Computed values

Within r²SCAN-D4//ωB97X-D3(BJ), the gas-phase dissociative ionization e⁻ + ScCl2(OiPr) → ScCl(OiPr) + Cl⁺ + 2 e⁻ (remark: not checked against measurements) is found to have a reaction threshold energy from thermochemistry at 0 K of 18.33 eV.
Within B2GP-PLYP-D3(BJ)//ωB97X-D3(BJ), the gas-phase dissociative electron attachment e⁻ + GaF3(SMe2) → GaF3⁻ + Me2S (remark: not checked against measurements) is found to have a reaction threshold energy from thermochemistry at 0 K of -0.43 eV.